Computed values

Compound, Symmetry, System, measured, Method, Result
NiSe2, Pa-3, "neutral Ni vacancy, 24-atom cell, Ni-rich", -, PET-OMat-S (machine-learned potential), defect formation enthalpy ΔHf 0.81 eV
alpha-molybdenum diboride, -, "(11-20) face, 10.6-Å-thick slab", "bulk MoB2 (hexagonal, P6/mmm): band gap = 0 eV (metallic, no gap)", vdW-DF-cx, calculated Eg 0.00 eV
scheelite-type KO4I, -, -, -, DFT (PBEsol), calculated direct band gap 2.549 eV
BaSrSi2N4, No. 36, -, -, DFT (PBEsol), volume per atom 14.4 Å³ per atom